DFT results

* OH-terminated amorphous SiO2 (4.1 OH nm⁻²), reaction MeSH → SMe* + H* (by S-H scission, opening one of the surface's Si-O bonds; MeSH = methanethiol), 1.45 nm² supercell, gas pressure 10 Pa: transition-state theory on HSE06-D3(BJ)//r²SCAN+rVV10 (remark: r2SCAN+rVV10 missed its lab check on sticking probabilities; a lower path may exist; one patch of a glass that a learned potential made; the product can fall back, so it assumes a further step that takes 1 s; the slab has a lower form; with estimated vibrations) log10 of the site-normalised net rate (s⁻¹) at 150 °C, parallel reactions not considered -13.9, log10 of the site-normalised net rate (s⁻¹) at 250 °C, parallel reactions not considered -13.8, log10 of the site-normalised net rate (s⁻¹) at 350 °C, parallel reactions not considered -13.6, log10 of the site-normalised net rate (s⁻¹) at 450 °C, parallel reactions not considered -13.5